DFT results

- Nb3Mo3SnSi [R3, rhombohedral]: r²SCAN lightness (L*) 81, CIELAB a* 0.00, CIELAB b* 2, chroma (C*_ab) 2